We ran a mean-field microkinetic model on r2SCAN+rVV10//rev-vdW-DF2 (worse than guessing on published processes) on thermal ALD of Mo on Mo(110) from Mo(C6H6)(CO)3, then CH3CH2OH (doses: 10 Pa for 2 s then 100 Pa for 10 s, with 5 s purges) (remark: this model missed its lab check; the model has no sink for the precursor's carbon, so any that stays limits growth; no growth of Mo, with solid C favoured; that may be false, as this functional puts deposition too far uphill; the lack of growth may be false, as a ligand can't leave in the model) and found that its net Mo deposition per ALD cycle at 100 °C is 0.00 atoms/nm².